DFT results

Task: estimate the r2SCAN+U result for Na2LiNi3O6 in P-1.
Answer: volume 9.4 Å³ per atom

Task: estimate the r2SCAN meta-GGA result for the (103) surface of AlNbIr$_2$ in #123.
Answer: surface energy 2.65 J/m²

Task: estimate the r2SCAN meta-GGA result for a neutral N vacancy in Hf4BN2 in Cmcm (N-rich).
Answer: formation energy 4.23 eV

Task: estimate the r2SCAN meta-GGA result for Mn$_{12}$Lu$_2$P$_7$ in #174.
Answer: magnetic moment 0.00 μB per atom